First-principles data

compound & symmetry & method & result \\
\hline
SrCaAsBr & R3m & r2SCAN+rVV10 & electrons per atom (filled shells, As 4s) 1.8; band centre from the valence band top (filled shells, As 4s) -8.89 eV; electrons per atom (filled shells, As 4p) 5.0; band centre from the valence band top (filled shells, As 4p) -0.76 eV; electrons per atom (filled shells, Br 4p) 5.7; band centre from the valence band top (filled shells, Br 4p) -4.55 eV \\
Au5Pt & Cmmm & r2SCAN & electrons per atom (filled shells, Pt 5d) 9.2; band centre from the Fermi level (filled shells, Pt 5d) -2.38 eV; electrons per atom (filled shells, Au 5d) 9.7; band centre from the Fermi level (filled shells, Au 5d) -4.27 eV \\
La4Ni2Rh & Fdd2 & r2SCAN & electrons per atom (filled shells, Rh 4d) 8.3; band centre from the Fermi level (filled shells, Rh 4d) -2.66 eV \\
Dy4Ba3O9 & R32 & r2SCAN & electrons per atom (filled shells, Ba 5p) 5.9; band centre from the valence band top (filled shells, Ba 5p) -10.96 eV; electrons per atom (filled shells, Dy 5d) 1.3; band centre from the valence band top (filled shells, Dy 5d) -1.88 eV; electrons per atom (filled shells, O 2p) 5.1; band centre from the valence band top (filled shells, O 2p) -1.24 eV \\
C18H16Cl2N2O2 & P-1 & r2SCAN+rVV10 & electrons per atom (filled shells, N 2p) 4.1; band centre from the valence band top (filled shells, N 2p) -5.37 eV; electrons per atom (filled shells, Cl 3p) 5.1; band centre from the valence band top (filled shells, Cl 3p) -2.99 eV \\
Ga2Pd8Zr & C2/m & r2SCAN & electrons per atom (filled shells, Zr 4d) 2.7; band centre from the Fermi level (filled shells, Zr 4d) -3.06 eV; electrons per atom (filled shells, Pd 4d) 9.3; band centre from the Fermi level (filled shells, Pd 4d) -2.98 eV; electrons per atom (filled shells, Ga 4s) 1.1; band centre from the Fermi level (filled shells, Ga 4s) -7.07 eV \\
BiRuO4 & P21/c & r2SCAN & electrons per atom (filled shells, O 2p) 4.9; band centre from the valence band top (filled shells, O 2p) -3.66 eV \\
SnCa3Si2O9 & P21/c & r2SCAN & electrons per atom (filled shells, O 2p) 5.2; band centre from the valence band top (filled shells, O 2p) -2.13 eV \\
CrFeN2 & I-42d & r2SCAN & electrons per atom (filled shells, Fe 3d) 6.1; band centre from the Fermi level (filled shells, Fe 3d) -4.00 eV; electrons per atom (filled shells, Cr 3d) 4.4; band centre from the Fermi level (filled shells, Cr 3d) -3.30 eV; electrons per atom (filled shells, N 2p) 4.3; band centre from the Fermi level (filled shells, N 2p) -4.90 eV \\
Sn2ClF3 & P213 & r2SCAN & electrons per atom (filled shells, F 2p) 5.6; band centre from the valence band top (filled shells, F 2p) -4.41 eV \\
Y4Ru2Rh & R-3m & r2SCAN & electrons per atom (filled shells, Y 4d) 2.0; band centre from the Fermi level (filled shells, Y 4d) -1.72 eV; electrons per atom (filled shells, Ru 4d) 7.6; band centre from the Fermi level (filled shells, Ru 4d) -1.41 eV; electrons per atom (filled shells, Rh 4d) 8.4; band centre from the Fermi level (filled shells, Rh 4d) -2.16 eV \\
TiZrAmEuO6 & F-43m & r2SCAN+U & electrons per atom (filled shells, Eu 5d) 0.8; band centre from the Fermi level (filled shells, Eu 5d) -5.49 eV; electrons per atom (filled shells, Eu 4f) 6.9; band centre from the Fermi level (filled shells, Eu 4f) -0.17 eV; electrons per atom (filled shells, Am 6d) 0.8; band centre from the Fermi level (filled shells, Am 6d) -5.57 eV \\
LuTlGeTe3 & P21/m & r2SCAN+rVV10 & electrons per atom (filled shells, Tl 6s) 1.9; band centre from the valence band top (filled shells, Tl 6s) -5.00 eV; electrons per atom (filled shells, Tl 6p) 1.0; electrons per atom (filled shells, Lu 5d) 2.0; electrons per atom (filled shells, Lu 4f) 14; band centre from the valence band top (filled shells, Lu 4f) -5.11 eV \\
Pd3Au12In & P4/mmm & r2SCAN & electrons per atom (filled shells, Pd 4d) 9.5; band centre from the Fermi level (filled shells, Pd 4d) -2.07 eV; electrons per atom (filled shells, Au 5d) 9.7; band centre from the Fermi level (filled shells, Au 5d) -4.28 eV; electrons per atom (filled shells, In 5s) 1.3; band centre from the Fermi level (filled shells, In 5s) -6.49 eV \\
Pt5Pd2Co & I4/mmm & r2SCAN & electrons per atom (filled shells, Co 3d) 7.5; band centre from the Fermi level (filled shells, Co 3d) -2.85 eV; electrons per atom (filled shells, Pd 4d) 9.3; band centre from the Fermi level (filled shells, Pd 4d) -2.73 eV; electrons per atom (filled shells, Pt 5d) 8.9; band centre from the Fermi level (filled shells, Pt 5d) -3.47 eV \\
Sc3Fe2Si4 & C2/m & r2SCAN & electrons per atom (filled shells, Sc 3d) 2.0; band centre from the Fermi level (filled shells, Sc 3d) -2.23 eV; electrons per atom (filled shells, Fe 3d) 7.0; band centre from the Fermi level (filled shells, Fe 3d) -2.17 eV; electrons per atom (filled shells, Si 3p) 3.1; band centre from the Fermi level (filled shells, Si 3p) -3.45 eV \\
Sn9Mg2Sr3 & Immm & r2SCAN & electrons per atom (filled shells, Sn 5s) 1.7; band centre from the Fermi level (filled shells, Sn 5s) -7.24 eV; electrons per atom (filled shells, Sn 5p) 3.0; band centre from the Fermi level (filled shells, Sn 5p) -2.87 eV \\
HfNF & R-3m & r2SCAN & electrons per atom (filled shells, Hf 5d) 1.8; band centre from the valence band top (filled shells, Hf 5d) -3.32 eV; electrons per atom (filled shells, N 2p) 4.2; band centre from the valence band top (filled shells, N 2p) -2.11 eV; electrons per atom (filled shells, F 2p) 5.6; band centre from the valence band top (filled shells, F 2p) -5.46 eV \\
IrYBa2O6 & Fm-3m & r2SCAN & electrons per atom (filled shells, Ba 5p) 5.9; band centre from the Fermi level (filled shells, Ba 5p) -12.26 eV; electrons per atom (filled shells, Y 4d) 1.3; band centre from the Fermi level (filled shells, Y 4d) -3.88 eV; electrons per atom (filled shells, Ir 5d) 6.3; band centre from the Fermi level (filled shells, Ir 5d) -4.67 eV \\
TaMnBa2S6 & Fm-3m & r2SCAN & electrons per atom (filled shells, Ba 5p) 6.0; band centre from the Fermi level (filled shells, Ba 5p) -12.55 eV; electrons per atom (filled shells, Mn 3d) 5.3; band centre from the Fermi level (filled shells, Mn 3d) -3.22 eV; electrons per atom (filled shells, Ta 5d) 3.6; electrons per atom (filled shells, S 3p) 4.9 \\
La8GeP3Te4 & R-3m & r2SCAN+rVV10 & electrons per atom (filled shells, La 5d) 2.0; electrons per atom (filled shells, La 4f) 0.2; band centre from the Fermi level (filled shells, La 4f) -2.18 eV; electrons per atom (filled shells, Ge 4s) 1.3; band centre from the Fermi level (filled shells, Ge 4s) -7.69 eV; electrons per atom (filled shells, Ge 4p) 3.0 \\
ordered InI0.75Br0.25 & P2/c & r2SCAN+rVV10 & electrons per atom (filled shells, In 5s) 1.8; band centre from the valence band top (filled shells, In 5s) -3.46 eV; electrons per atom (filled shells, In 5p) 1.1; electrons per atom (filled shells, I 5p) 5.2; band centre from the valence band top (filled shells, I 5p) -2.69 eV; electrons per atom (filled shells, Br 4p) 5.3 \\
Y2Cu5Zn12 & R-3m & r2SCAN & electrons per atom (filled shells, Y 4d) 2.8; band centre from the Fermi level (filled shells, Y 4d) -2.14 eV; electrons per atom (filled shells, Cu 3d) 9.8; band centre from the Fermi level (filled shells, Cu 3d) -3.26 eV; electrons per atom (filled shells, Zn 3d) 10; band centre from the Fermi level (filled shells, Zn 3d) -7.63 eV \\
ZnCuMn4N2 & Amm2 & r2SCAN & electrons per atom (filled shells, N 2p) 4.4; band centre from the Fermi level (filled shells, N 2p) -5.61 eV \\
AlCu3Pd4 & I4/mmm & r2SCAN & electrons per atom (filled shells, Pd 4d) 9.4; band centre from the Fermi level (filled shells, Pd 4d) -3.32 eV; electrons per atom (filled shells, Cu 3d) 9.8; band centre from the Fermi level (filled shells, Cu 3d) -2.37 eV; electrons per atom (filled shells, Al 3p) 2.1; band centre from the Fermi level (filled shells, Al 3p) -4.27 eV \\
Zn4Au2Sc3 & C2/m & r2SCAN & electrons per atom (filled shells, Sc 3d) 2.1; band centre from the Fermi level (filled shells, Sc 3d) -1.97 eV; electrons per atom (filled shells, Au 5d) 9.6; band centre from the Fermi level (filled shells, Au 5d) -5.14 eV; electrons per atom (filled shells, Zn 3d) 10; band centre from the Fermi level (filled shells, Zn 3d) -7.41 eV \\
La3Pd3Ge8 & C2/m & r2SCAN & electrons per atom (filled shells, Ge 4s) 1.4; band centre from the Fermi level (filled shells, Ge 4s) -8.40 eV; electrons per atom (filled shells, Ge 4p) 2.6; band centre from the Fermi level (filled shells, Ge 4p) -3.07 eV \\
MnHg3O2F6 & P-3m1 & r2SCAN+U+rVV10 & electrons per atom (filled shells, Hg 5d) 9.8; band centre from the valence band top (filled shells, Hg 5d) -4.39 eV; electrons per atom (filled shells, Mn 3d) 4.6; band centre from the valence band top (filled shells, Mn 3d) -4.20 eV; electrons per atom (filled shells, O 2p) 5.1; band centre from the valence band top (filled shells, O 2p) -2.50 eV \\
K2PbNpCl8 & P2/m & r2SCAN+U & electrons per atom (filled shells, Np 5f) 3.8; band centre from the valence band top (filled shells, Np 5f) -1.62 eV; electrons per atom (filled shells, Cl 3p) 5.5; band centre from the valence band top (filled shells, Cl 3p) -1.99 eV \\
Pu2PaLi3Te6 & C2/m & r2SCAN+rVV10 & electrons per atom (filled shells, Pa 6d) 2.5; electrons per atom (filled shells, Pa 5f) 1.9; band centre from the Fermi level (filled shells, Pa 5f) -1.14 eV; electrons per atom (filled shells, Pu 6d) 2.0; electrons per atom (filled shells, Pu 5f) 5.6; band centre from the Fermi level (filled shells, Pu 5f) -0.90 eV \\
ScSBr & Pmmn & r2SCAN+rVV10 & electrons per atom (filled shells, Sc 3d) 1.6; electrons per atom (filled shells, S 3p) 4.8; band centre from the valence band top (filled shells, S 3p) -1.98 eV; electrons per atom (filled shells, Br 4p) 5.4; band centre from the valence band top (filled shells, Br 4p) -1.98 eV \\
Mn2La2C3 & C2/m & r2SCAN & electrons per atom (filled shells, La 5d) 2.1; electrons per atom (filled shells, La 4f) 0.2; band centre from the Fermi level (filled shells, La 4f) -2.08 eV; electrons per atom (filled shells, Mn 3d) 5.7; band centre from the Fermi level (filled shells, Mn 3d) -2.72 eV; electrons per atom (filled shells, C 2p) 3.2 \\